Computed values

Crystal, Space group, Case, Method, Remark, Result
Zr2S3Se, Pmn21, "sheet, 2 layers", LDA, doubtful, electron affinity 5.59 eV
Ti3Ga, Pmmn, "(100) surface, 6.9 Å film", HISS, doubtful: it includes the strain energy of another functional's geometry, surface energy 2.27 J/m²
CoNi3Cu2, Pmn21, "(100) surface, 3.7 Å film", PBEsol, -, density of states within about 0.2 eV of the Fermi level 1.286 states/eV per atom; largest spin moment on one atom 1.958 μB
(001)-oriented Zn2ZrGe2 surface, "Cmcm, orthorhombic", 5.7 Å film, HSE06, doubtful: it includes the strain energy of another functional's geometry, surface energy 1.41 J/m²
CaScPt2Al, I-4m2, -, vdW-DF-cx, -, computed band gap 0.00 eV
Hf4ZrS4Se6, Cm, "sheet, 1 layer", optB88-vdW, -, ionization potential 6.09 eV
CaPd2Ga3, "P6/mmm, hexagonal", "substitutional Ta impurity at the Ca site, 1 in 6", PET-MAD-S 1.6 (machine-learned potential), -, substitution energy 3.04 eV
ScAu8Ag2, -, "slab cut parallel to the (100) plane, about 14 Å thick (on the ordered crystal's own axes)", vdW-DF3-opt2, doubtful, density of states within about 0.2 eV of the Fermi level 0.299 states/eV per atom
In6GaP4As3, "Cm, monoclinic", "neutral Li in an interstitial position, 28-atom cell", HSE06, -, computed widest gap near the Fermi level 0.874 eV; computed gap between filled and empty levels 0.000 eV
(110)-oriented Fr2NiCl6 surface, "Fm-3m, cubic", 10.9 Å film, PET-MAD-S 1.6 (machine-learned potential), -, surface energy 0.19 J/m²
In8TeS2Se5, "Pm, monoclinic", -, MACE-MPA-0+D3(BJ) (machine-learned potential), -, lowest optical phonon at the zone centre (negative if imaginary) 35.44 cm⁻¹
SrZn2, -, "slab cut parallel to the (10-11) plane, about 14 Å thick", r2SCAN, -, density of states within about 0.2 eV of the Fermi level 0.770 states/eV per atom